According to r²SCAN, the (10-11) face of rhombohedral Al4NiRh2 (R-3m) (14.1-Å-thick slab) has a mean distance to the nearest neighbour of 2.458 Å, a distance between the film's outermost nuclei of 12.96 Å and a shortest distance between two atoms of 2.397 Å. At the r²SCAN level, the (110) face of monoclinic Ag3BaSb2 (C2/m) (8.8-Å-thick slab) shows a mean distance to the nearest neighbour of 2.875 Å, a distance between the film's outermost nuclei of 7.621 Å and a shortest distance between two atoms of 2.652 Å. According to r²SCAN, the (001) face of monoclinic MoTa3 (P2_1/m) (11.0-Å-thick slab) has a mean distance to the nearest neighbour of 2.681 Å, a distance between the film's outermost nuclei of 9.860 Å and a shortest distance between two atoms of 2.600 Å. At the r²SCAN level, the (0001) surface of Cu3In2 (P-3m1) (16.1 Å film) shows a mean distance to the nearest neighbour of 2.574 Å, a distance between the film's outermost nuclei of 14.49 Å and a shortest distance between two atoms of 2.549 Å. According to r²SCAN, the (010) face of monoclinic NiPtGe2 (P2_1/m) (3.6-Å-thick slab) has a mean distance to the nearest neighbour of 2.418 Å, a distance between the film's outermost nuclei of 2.699 Å and a shortest distance between two atoms of 2.390 Å. According to r2SCAN+rVV10, a two-dimensional (2D) nanosheet of monoclinic VMoSe2Te2 (Pm) (2 ML) has a mean distance to the nearest neighbour of 2.568 Å, a height between the outermost atoms of 10.20 Å and a mean spacing of the layers of 6.610 Å. At the r²SCAN level, the (001) face of orthorhombic Cu2BaS2 (10.2-Å-thick slab) shows a mean distance to the nearest neighbour of 2.423 Å, a distance between the film's outermost nuclei of 8.154 Å and a shortest distance between two atoms of 2.209 Å. At the r²SCAN level, the (0001) surface of Ag3InGa3 (P63/mmc) (9.5 Å film) shows a mean distance to the nearest neighbour of 2.726 Å, a distance between the film's outermost nuclei of 7.468 Å and a shortest distance between two atoms of 2.669 Å. At the PBEsol level, a thin film exposing the (10-10) face of Au6Sr2Ba (~7 Å thick ({11-20} of the parent hexagonal lattice), outermost Au replaced by Ag) shows a mean distance to the nearest neighbour of 2.913 Å, a height between the outermost atoms of 4.888 Å and a distance from a replaced site to the nearest atom of the rest of the film of 2.790 Å. According to r2SCAN+D3(BJ), a sheet of MgSc2Br6 (C2/m) (2 layers) has a mean distance to the nearest neighbour of 2.671 Å, a height between the outermost atoms of 9.940 Å and a mean spacing of the layers of 6.413 Å. At the PBEsol level, the (100) face of tetragonal Al2BAs3 (I-4m2) (3.8-Å-thick slab) shows a mean distance to the nearest neighbour of 2.222 Å, a distance between the film's outermost nuclei of 3.492 Å and a shortest distance between two atoms of 2.013 Å. At the r²SCAN level, the (11-20) surface of Y4SeS2 (R-3m) (7.7 Å film) shows a mean distance to the nearest neighbour of 2.686 Å, a distance between the film's outermost nuclei of 6.247 Å and a shortest distance between two atoms of 2.600 Å.